[LDA] tetragonal AlIn4CuTe8 (P-42m): lowest zone-centre optic mode frequency (negative when imaginary) = 32.34 cm^-1
[HSE06] hexagonal AlRuNb4N2 (P-6m2): average DOS within approximately ±0.2 eV of the Fermi level = 0.403 states/eV per atom
[HSE06] triclinic Al2Ga2Ca2Se3S5 (P1): mean atomic volume = 24.2 Å³/atom
[SCAN] CsLaTe2 (R3m): computed minimum direct energy gap = 2.469 eV
[r2SCAN] SrCa2Se3 (P-3m1): direction-averaged hole mass mh (harmonic mean) = 0.442 m0
[HSE06] cubic ZnAgPd2 (Fm-3m), 8 GPa: computed bandgap = 0.00 eV
[r2SCAN] tetragonal beryllium oxide (BeO) (I4/m), under biaxial strain of +3% in the (001) plane (remark: without LO-TO splitting): highest phonon wavenumber at q = 0 (without LO–TO splitting) = 995 cm^-1 [expt.: unstrained BeO (bromellite, P63mc): highest zone-centre phonon 1097 cm⁻¹ (Raman)]
[r2SCAN] orthorhombic Nb2HfC2 (Immm): dimensionless electron–phonon coupling λel-ph = 0.283, electronic MFP λe (T = 300 K) = 10.57 nm
[QSGW] cubic ScSrBaAsO6 (F-43m): computed minimum direct energy gap = 6.781 eV
[SevenNet-0+D3(BJ) (machine-learned potential)] rhombohedral HfHgF6 (R-3) (remark: doubtful: it relaxed to a cell whose proportions differ from the given one's by over 8%; without LO-TO splitting): highest phonon wavenumber at q = 0 (without LO–TO splitting) = 618 cm^-1
[BEEF-vdW] LiAgSe (P63/mmc): ΔEf = -0.53 eV atom⁻¹
[PET-OMAD-S+D3(BJ) (machine-learned potential)] tetragonal ZrMgBaSe4 (P4/nbm): lowest zone-centre optic mode frequency (negative when imaginary) = 27.96 cm^-1